HISS+SOC gives delafossite CoPdO₂ a N(E) within ~0.2 eV of E_F of 0.066 states/eV per atom.

r2SCAN predicts that ordered Cd₀.₅Hg₀.₅Se₀.₅Te₀.₅ (space group Pmm2, No. 25) has a volume per atom of 32.2 Å3/atom.

optB86b-vdW gives Ag2TiCrS4 (space group P2/m) a N(E) within ~0.2 eV of E_F of 0.345 states/eV per atom, a spin polarization near the Fermi level of -64.90 % and a max. atomic spin moment m_s of 2.617 μB.

PBEsol gives TaNbIn (space group I4mm, No. 107) an elastic modulus C13 of 102.8 GPa, an elastic modulus C33 of 207.4 GPa, an elastic modulus C44 of 105.7 GPa, an orientationally averaged unscreened plasma frequency of 4.072 eV, a basal-plane Drude plasma energy ħω_p of 4.700 eV and a directionally averaged resistivity–mean free path product of 12.61 10⁻¹⁶ Ω m².

SevenNet-l3i5 (machine-learned potential) predicts that Sn₇C (space group Pm, No. 6) has a lowest zone-center optical phonon frequency (negative if imaginary) of 29.65 cm^-1.

optPBE-vdW gives Hf₂TaIr (space group P4/mmm, No. 123) (at the lattice parameters of Hf₂TaNi) a N(E) within ~0.2 eV of E_F of 0.919 states/eV per atom and a mean Fermi speed of 3.577 10⁵ m/s.

PBEsol predicts that Sr2PdCuAs2 (space group P-6m2) (remark: doubtful: two programs disagree under PBEsol) has an intraband plasma frequency ω_p (E ∥ c) of 0.150 eV and a c-axis resistivity–mean free path product of 15770 10⁻¹⁶ Ω m².

MS-PBEl gives NbPt₂ (space group Immm, No. 71) a N(E) within ~0.2 eV of E_F of 0.504 states/eV per atom and a mean Fermi speed of 6.475 10⁵ m/s.